Simulation summary

Crystal	Space group	System	Method	Remark	Highest zone-center phonon frequency [cm⁻¹]
Au3 Mg4 Sb1	#139	-	r2SCAN	without LO-TO splitting	290
BaCaRu2O6	P3m1	-	SevenNet-0 (machine-learned potential)	without LO-TO splitting	653
Ga1 Hg1 Sb1 Te1	#160	-	SG4	without LO-TO splitting	209
C2H9N11O8	#15	at a pressure of 2 GPa	PET-OMAD-S+D3(BJ) (machine-learned potential)	without LO-TO splitting	3466
Ag5 Si1	#189	-	MACE-MPA-0 (machine-learned potential)	without LO-TO splitting	168
Hg1 Pd1 S4 V2	#149	-	PET-MAD-S 1.6 (machine-learned potential)	without LO-TO splitting	486
Ag4 In3 Y2	#164	-	SevenNet-l3i5 (machine-learned potential)	without LO-TO splitting	136
Gd6CoTe2	P-62m	-	MACE-MPA-0 (machine-learned potential)	without LO-TO splitting	138
Nb6WSi	Pm-3	-	HSE06	without LO-TO splitting	261
Co2 In2 Pd3	#12	-	PET-OMat-S (machine-learned potential)	without LO-TO splitting	221
gamma-TiAl	-	+0.75% uniaxial deformation along [110]	r2SCAN	without LO-TO splitting	316
ordered Cd0.8Zn0.2S0.2Te0.8	#8	-	Stillinger-Weber (force field)	without LO-TO splitting	394
C10H6S2	P-1	at 3 GPa	rVV10	without LO-TO splitting	3198
HfZrFe4	P-3m1	-	MACE-MPA-0 (machine-learned potential)	without LO-TO splitting	265
Ge4 Ti1 Y1 Zr4	#83	-	PBEsol	without LO-TO splitting	255
Cd5 Hg1 S4 Se2	#156	-	SevenNet-0 (machine-learned potential)	without LO-TO splitting	268